Computed values

## MoTlOCl₄ (space group C2), +3% uniaxial strain along [001]
DFT (r2SCAN) results
net magnetic moment: 0.1 μB per atom

## CoPd intermetallic (space group R3̄m), at 12 GPa
DFT (r2SCAN) results
net magnetic moment: 1.1 μB per atom
lab value: CoPd (Fm-3m) at ambient pressure: saturation moment per atom 1.16 μB (extrapolated to 0 K and infinite field, magnetic induction)